First-principles data

When the reaction Hf* + 4 F* + 2 Zn(C2H5)2(g) → Hf vacancy + HfF2(C2H5)2(g) + 2 ZnF(C2H5)(g) at a top Hf atom (originally bonded to 6 F) on a-HfF4 (1.39 nm² surface cell) is calculated with RPBE//r2SCAN+rVV10 (remark: r2SCAN+rVV10 missed its lab check on which materials etch; one site of one small amorphous model), the overall reaction energy per atom removed is 2.97 eV.